| Formula | Symmetry | Functional | Result |
|---|---|---|---|
| W-Rh-Zn compound WRh5Zn4 | P4/mmm | r2SCAN meta-GGA | avg. Bader vol. (W) 14.0 Å^3; avg. Bader vol. (Rh) 16.0 Å^3; avg. Bader vol. (Zn) 10.4 Å^3 |
| MgAu3Zn3 | R-3 | r2SCAN meta-GGA | elastic stiffness constant C11 138 GPa; elastic stiffness constant C12 75.9 GPa; elastic stiffness constant C13 85.6 GPa; elastic stiffness constant C33 166 GPa; elastic stiffness constant C44 38.3 GPa; elastic stiffness constant C14 0.3 GPa |
| Pd-Pt compound Pd4Pt3 | C2/m | r2SCAN meta-GGA | reflectivity (450 nm) 68 %; reflectivity (550 nm) 74 %; reflectivity (633 nm) 76 %; reflectivity (650 nm) 76 % |
| titanium technetium ruthenium antimonide TiTcRuSb | F-43m | HSE06 hybrid DFT | computed energy band gap 0.7 eV |